| crystal | system | theory | remark | electron affinity [eV] |
|---|---|---|---|---|
| GeSb2Te4 | 2D sheet, uniaxial strain εyy = +0.5%, y in-plane and ⊥ shortest lattice vector | DFT-r2SCAN | doubtful | 4.20 |
| BiSbTe3 | 2D sheet | DFT (LDA) | - | 4.58 |
| SnSSe | 2D sheet, fixed PtSSe cell | DFT-PBEsol | - | 5.05 |
| GeS | 2D sheet | DFT-PBE | doubtful: it relaxed to a cell whose proportions differ from the given one's by over 8% | 3.33 |
| SnGeO2 | sheet, +1.2% uniaxial strain along a shortest lattice vector | DFT-r2SCAN | - | 2.43 |
| TiZrPtS6 | 2D sheet, fixed HfZrTiS6 cell | DFT-PBE | - | 5.33 |
| Sb2Te3 | 2D sheet, biaxially strained in plane by -1.5% | DFT-PBE | - | 4.19 |
| MoSe2 | sheet | DFT (LDA) | - | 3.95 |
| Bi3SbTe6 | 2D sheet, biaxially strained in plane by +1.5% | DFT-HSE06 | - | 4.46 |
| InTe | 2D sheet | HSE06@PBE | - | 3.79 |
| CdI2 | 2D sheet, biaxially strained in plane by +2.25% | DFT-HSE06 | - | 3.50 |
| PbO | 2D sheet | TPSS | - | 1.85 |
| SnGeBi4Te8 | sheet, +2% uniaxial strain along a shortest lattice vector, other dimensions held | DFT-HSE06 | - | 4.34 |
| BiSbSe3 | sheet, -1.2% biaxial strain in its plane | DFT (LDA) | doubtful | 5.02 |
| GaSe | sheet | MS2 | - | 3.54 |
| SnTiF8 | 2D sheet, biaxially strained in plane by +1% | LAK | - | 6.82 |
| AlSe | sheet, +1.5% uniaxial strain along a shortest lattice vector, other dimensions held | HSE06@PBE | - | 3.25 |
| Mo2SSe3 | sheet | DFT-PBEsol | doubtful | 3.73 |
| In6Te3Se2S | 2D sheet | PBE+D3(BJ) | doubtful | 4.24 |
| SnTiHf2S8 | 2D sheet, uniaxial strain εyy = +1.5%, y in-plane and ⊥ shortest lattice vector | SCAN | - | 5.73 |
| WSe2 | 2D sheet | DFT-PBE | - | 3.55 |
| WSeS | sheet | DFT-PBEsol | doubtful | 3.63 |
| Bi2Se2Te | 2D sheet, biaxially strained in plane by -0.75% | PBEsol+D3(BJ) | - | 4.54 |
| SbNbC2 | 2D sheet, uniaxially strained in-plane by +2.4%, normal to a shortest lattice vector, remaining dimensions unchanged | PBE+SOC | doubtful | 4.97 |